r2SCAN gives Si: silicon with 2 C, 1 N and 1 H added, and 1 Si removed, structure 0039e0 a relative energy (starting structure = 0) of -4.45 eV.
PBEsol predicts that HfO2: polar orthorhombic HfO2 with 1 N added and 3 O removed, in charge state −1, structure 545805 has a relative energy (starting structure = 0) of -0.77 eV.
PBEsol predicts that SiO2: α-quartz with 2 O removed, structure a046f6 has a relative energy (starting structure = 0) of 0.26 eV.